Calculated properties

compound; case; method; remark; result
the reaction Ru(chd)(CO)3* → Ru(CO)3* + chd* on Ru(0001) precovered with 3.8 CO per nm²; 1.59 nm² cell, chd: 1,3-cyclohexadiene; optB88-vdW//rev-vdW-DF2; "the same calculation in rev-vdW-DF2 missed its lab check on clean surfaces' barriers; only an estimate, as no saddle converged"; "activation barrier from the adsorbed reactant 1.63 eV; energy of the transition state relative to the gas-phase reactant -1.91 eV"
amorphous In-Ga mixed oxide with a molar In-to-Ga ratio of 2:1; O atom (bonded to 1 In and 2 Ga at 1.83 to 2.12 Å), defect-free, quenched sample 3; r²SCAN; "such values missed their lab check; a learned potential made the glass"; "quadrupole coupling C_Q of ¹⁷O 4.76 MHz; field-gradient asymmetry η 0.15"
BSG (Si30B8O72, B:Si = 4:15); one NH3 molecule, at one cell's lowest site, centred 2.09 Å from the nearest atom of the undisturbed glass, closest contact N to B 1.65 Å, at rest; r2SCAN+rVV10; the glass is a bond-switching model; "Bader charge of the molecule 0.08 e; longest bond length in the molecule 1.027 Å; largest displacement of an atom of the glass 0.38 Å; strain energy of the glass 1.29 eV"
polar orthorhombic (Pca21) HfO2 with La on 6.25% of the cation sites and compensating vacancies on 1.56% of the O sites; clamped to the polar phase's (001) plane at -2% biaxial strain, in its own lowest orientation, one quasi-random Hf30La2O63 cell; r2SCAN+rVV10; not checked against measurements; "shortest edge of the pseudocubic cell 4.943 Å; middle edge of the pseudocubic cell 5.158 Å; longest edge of the pseudocubic cell 5.284 Å"
hydroxylated monoclinic HfO2(-111), with 2.3 terminal OH and 2.3 bridging OH per nm²; "O atom (in C6H14O2Ti; bonded to C and Ti, and to Hf of the surface) of the adsorbed product of the step O-H* + O-Ti(OiPr)3* → (O)2Ti(OiPr)2* + iPrOH (earlier: Ti(OiPr)4 binds at O-H and loses OiPr as iPrOH), coverage 0.76 per nm²"; PBEsol ΔSCF on r2SCAN+rVV10 geometries; "not checked against measurements; the product may have lower forms"; core-level O 1s binding-energy shift (relative to O bonded to C and Ti in gaseous Ti(OiPr)4) -0.40 eV
tantalum solute at the Σ11[1-10](332) symmetrical tilt grain boundary in face-centered cubic copper; one solute atom per 1.20 nm²; RPBE; only its sign in r2SCAN was checked against measurements; Rice-Wang change in the work of separation per solute atom (negative if embrittling) (solute at its most stable site on either fracture surface) 0.12 eV
amorphous In-Ga mixed oxide with a molar In-to-Ga ratio of 1:5; "Ga atom (bonded to 5 O; to 4 O without the defect; 3.16 Å from the defect) at an O vacancy with two H 4.0 and 5.8 Å away (charge +2; as one H on metal and a hydroxyl; the missing O was bonded to 3 Ga; the metals nearest to the vacant site are Ga at 2.1 Å, Ga at 2.2 Å, Ga at 2.6 Å, Ga at 2.8 Å and Ga at 3.0 Å)"; r²SCAN; "such values missed their lab check; a learned potential made the glass; includes a lasting rearrangement of the glass"; "quadrupole coupling C_Q of ⁷¹Ga -21.5 MHz; field-gradient asymmetry η 0.29"
suspended 6-cation-layer-thick TiO2 membrane cut parallel to the (101) plane of anatase (I41/amd); 2×1 cell, bare, doped with 2 Y for Ti and 1 O vacancy per 39 Å² cell, dopants in the second cation layer; r2SCAN on r2SCAN+rVV10 geometries; not checked against measurements; "solution energy (taking up bixbyite Y2O3 and giving off rutile TiO2) 0.827 eV per Y; change on doping in the vacuum-level step (face near the dopants minus far face) -0.46 eV"